InSeTeTl [Ima2], biaxial ε∥ = -1%, (010) plane | rSCAN | computed electronic band gap: 0.66 eV
α-zirconium nitride bromide | rVV10 (remark: doubtful) | me*: 0.50 m_0
HfO7Sr3Ti [I4mm] | SevenNet-l3i5 (machine-learned potential) | lowest optical phonon frequency at Γ (imaginary shown as negative): -182.8 cm-1
Cl6FeRu, 2D form | HSE (remark: doubtful) | work function: 6.29 eV